MnNi3 (Pm-3m), +1.6% biaxial strain in the (110) plane, other dimensions held; LDA (remark: doubtful); DOS at E_F: 1.518 states/eV per atom
Ni (P63/mmc); GGA-PBEsol; DOS at E_F: 1.740 states/eV per atom; mean magnitude of the group velocity on the Fermi surface: 2.174 10⁵ m/s; spin polarization near the Fermi level: -79.63 %; largest local spin magnetic moment μ_spin: 0.643 μB [experiment: Ni (fcc, Fm-3m): ordered moment = 0.6 μB (for Ni, 0 K, neutron diffraction)]
delta-TiN, uniaxial strain ∥ [001]: +1%; GGA-PBE; DOS at E_F: 0.415 states/eV per atom; mean magnitude of the group velocity on the Fermi surface: 7.220 10⁵ m/s
Fe3Rh4In (Pmmm); r²SCAN; DOS at E_F: 0.745 states/eV per atom; spin polarization near the Fermi level: -77.21 %; largest local spin magnetic moment μ_spin: 3.440 μB